Calculated properties

When the (100) facet of SnSiO4 (space group P2_1, monoclinic) (t_film = 13.9 Å) is calculated with PBE+D3(BJ) (remark: doubtful: it includes the strain energy of another functional's geometry), the γ_surf is 0.42 J/m^2. We ran DFT-LDA on a neutral Li interstitial in ZnCr2O4 (space group I41/amd) (28-atom cell, from the pure elements) (remark: doubtful: it includes the strain energy of another functional's geometry) and found that its ΔEf is 0.52 eV.